formula  space group  case  functional  remark  shortest Si–Al separation, defect charge -2 [Å]  displacement of Si from the lattice site in charge state -2 [Å]
MgAl2O4 spinel  Fd-3m  Si on O's site  DD-RSH-CAM  this charge state isn't settled  2.26  0.46